Computed values

Formula & Space group & Functional & Hole effective mass (harmonic mean over directions) [m₀] & Enthalpy of mixing ΔH_mix from the P-6m2 end members YSeF and YSF [meV/atom] \\
\hline
rhombohedral Y3Se2SF3 & R32, no. 155 & HSE06 & 0.536 & 6.896 \\